Task: estimate the LAK with a full core hole on r2SCAN geometries result for an O atom (neighbours Ga at 1.82 Å (which has 4 O), Zn at 1.98 Å (5 O), Zn at 2.03 Å (4 O), In at 2.24 Å (6 O); 2.3 Å from the defect) at an O vacancy (charge +2; the missing O was bonded to 2 Ga and 2 Zn; nearest metals Ga at 2.1 Å, Zn at 2.2 Å, Zn at 2.3 Å, Ga at 2.3 Å and In at 3.4 Å) in amorphous InGaZnO4 cooled from the melt at 3 K/ps (1 eV broadening, energies calibrated against the measured ZnO peak) (remark: such values missed their lab check; a learned potential made the glass).
Answer: leading-edge position of the O K-edge XAS at σ_abs = 0.25 Mb 531.92 eV, centre of gravity of the oxygen K-edge X-ray absorption spectrum over 528–548 eV 539.05 eV, energy of the 1st of 2 peaks in the oxygen K-edge X-ray absorption spectrum 534.7 eV and O K-edge absorption peak energy (2nd of 2 peaks) 540.8 eV